TiTaN3 (space group C2/m), (40-1) surface; r2SCAN+rVV10; surface energy σ 1.17 J m-2
hexagonal Re₃Pt₉B₄ (space group P6̄2m), interstitial C; DFT-r2SCAN; binding energy of a single interstitial C atom 1.14 eV; ΔV on adding one C atom 4.5 Å3; C-induced change in net cell magnetic moment (one atom added) 0.00 μ_B
cubic TiWMn₂ (space group Fm3̄m); DFT-r2SCAN; mean formation energy of a set of vacancies 2.47 eV
orthorhombic Li₂NdCuOSeS (space group Pmmn); DFT-HSE06 (remark: 4f levels left out); computed bandgap energy 3.08 eV
orthorhombic NaAgSnTe₂ (space group Pnma); HSE06 with spin-orbit coupling; offset of the lowest direct bandgap above the fundamental bandgap (HSE06 hybrid functional with spin–orbit interaction) 0.16 eV; SOC-induced band gap narrowing (HSE06) 0.07 eV
Zn12ScZrTi4O7N11 (space group Pc), (010) surface; RPBE; ΔE_ads of undissociated CH₄ at the RPBE level -0.19 eV
tetragonal Ba₃Ag₂O₄Br₂ (space group I4/mmm); r2SCAN+rVV10; shear modulus of elasticity 36 GPa; Young modulus 91 GPa
monoclinic CuGeO₃ (space group C2/m); r2SCAN+U; density 4.82 g/cm^3; E_hull (compound itself excluded from the hull) 33 meV per atom; vs experiment: CuGeO3 (Pmma): density = 5.1 g/cm³ (300 K)
Be2Ga2Al4O11 (space group C2/c); DFT-r2SCAN; shear modulus of elasticity 123 GPa; Young modulus 306 GPa
hexagonal Ba₃Ca₂Bi₃ (space group P6₃/mcm), face: (0 0 1); r2SCAN+rVV10, with faces that a learned potential relaxed and DFT didn't; 5 nm particle formation energy from slabs optimized with a machine learning potential rather than DFT -0.902 eV atom⁻¹
CdBeTe2 (space group P3m1); DFT-HSE06; valence band complexity factor Nv*K* from HSE06 1.8; mh* in the lightest direction (HSE06) 0.24 m₀; largest eigenvalue of the HSE06 hole effective mass tensor 3.41 m₀; smallest HSE06 direct gap between the top two valence bands near the band edge 0.51 eV; assured valence-band Fermi surface complexity factor Nv*K* from HSE06 1.8; assured m*_DOS,h (HSE06) 0.51 m₀
monoclinic KGe₅P₇ (space group P2/m); an optimally tuned hybrid (PBE-based, with a spin-orbit correction); offset of the lowest direct gap above the band gap, calculated with the optimally tuned hybrid 0.12 eV
hexagonal InHf₂GeTe₂ (space group P6₃/mmc); DFT-r2SCAN; shear modulus of elasticity 32 GPa; Young modulus 79 GPa
Pt2Ge3 (space group Pnma); DFT-r2SCAN; density 11.46 g/cm^3; E_hull (compound itself excluded from the hull) -26 meV per atom; cohesive energy of the solid 5.00 eV atom⁻¹; Fermi-level density of states 0.22 per eV per atom
tetragonal CsThPd₄Si₂P₂ (space group P4/mmm), (0 0 1) face; DFT-r2SCAN; surface energy σ 0.32 J m-2
Tl2TiF6 (space group P-3m1); DFT-PBEsol; density 6.57 g/cm^3; E_hull (compound itself excluded from the hull) -21 meV per atom
hexagonal ZnHf₄N₃ (space group P6₃/mmc); DFT-r2SCAN; bulk modulus 198 GPa
orthorhombic MgPdPtPb (space group Cmcm); DFT-PBEsol; ΔEf -0.46 eV atom⁻¹
orthorhombic ZrGaGe (space group Cmcm); DFT-r2SCAN; density 7.06 g/cm^3; E_hull (compound itself excluded from the hull) 81 meV per atom; cohesive energy of the solid 4.69 eV atom⁻¹; Fermi-level density of states 0.38 per eV per atom
BaCd18Zn17Se36 (space group I-4); HSEsol; density 5.53 g/cm^3; E_hull (compound itself excluded from the hull) 35 meV per atom
rhombohedral KAlTi₂N₄ (space group R3̄m); r2SCAN+rVV10; density 4.21 g/cm^3; E_hull (compound itself excluded from the hull) 35 meV per atom; cohesive energy of the solid 5.67 eV atom⁻¹
orthorhombic Hf₂Si₃S (space group Cmcm); DFT-r2SCAN; magnetization M 0.00 μ_B/atom
SbSeCl (space group P3m1); r2SCAN+D4; ΔEf -0.60 eV atom⁻¹
Ca16La7BeSb8O48 (space group P1); r2SCANh; cell volume per atom 13.7 Å³ per atom
orthorhombic Cd₂SnO₄ (space group Pbca); DFT-HSE06; computed bandgap energy 2.01 eV
monoclinic In₂Ga₃AlAs₆ (space group Pc); r2SCAN+rVV10; density 5.22 g/cm^3; E_hull (compound itself excluded from the hull) 10 meV per atom; cohesive energy of the solid 3.47 eV atom⁻¹
Pd8InB (space group R-3); DFT-r2SCAN; density 11.03 g/cm^3; E_hull (compound itself excluded from the hull) 20 meV per atom; cohesive energy of the solid 4.47 eV atom⁻¹; Fermi-level density of states 0.36 per eV per atom
GeSiSe4 (space group P-42m), orbitals: Ge Se Si; r2SCAN+rVV10; exfoliation energy (E_exf) 16.6 meV/Å²; Ge s contribution to the monolayer valence band maximum 0.00 %; relative Ge-p weight at the valence band edge of the isolated layer 0.00 %; Se s contribution to the monolayer valence band maximum 0.00 %; relative Se-p weight at the valence band edge of the isolated layer 99 %; Si s contribution to the monolayer valence band maximum 0.00 %
hexagonal Laves phase MgIr₂; DFT-r2SCAN; bulk modulus 217 GPa
orthorhombic CsTa₂S₄ (space group Pmmn); DFT-r2SCAN; bulk modulus 54 GPa
tetragonal Na3SbS4 (space group P-421c), (100) surface; DFT-r2SCAN; surface energy σ 0.28 J m-2
tetragonal Ta₄RePt₂ (space group I4/mmm); DFT-PBEsol; cell volume per atom 16.5 Å³ per atom